Formula  Space group  Functional  Formation energy [eV per atom]
Al2O4Sn  Ama2  r2SCAN meta-GGA  -2.68
spinel CdO4Rh2  -  r2SCAN meta-GGA  -1.05
dicobalt nitride  Pnnm  r2SCAN meta-GGA  0.19
Ba2ZnZrS5  Cmc21  r2SCAN+rVV10  -1.95
Al2Gd2O7Sr  I4/mmm  r2SCAN meta-GGA  -3.51
Ba3MgIrO6  R-3c  r2SCAN meta-GGA  -2.43
AsSr  P-62m  r2SCAN+rVV10  -1.30
Ag2S5Sr2Zr  C2/m  r2SCAN meta-GGA  -1.56
O9Pb3Ti2Zr  Pmm2  r2SCAN meta-GGA  -2.59
BaAg4Te3  P4/mmm  r2SCAN+rVV10  -0.56
Ag3AuS2  I4_132  r2SCAN meta-GGA  -0.13
LaMo3(BO3)4  R32  r2SCAN+U  -2.62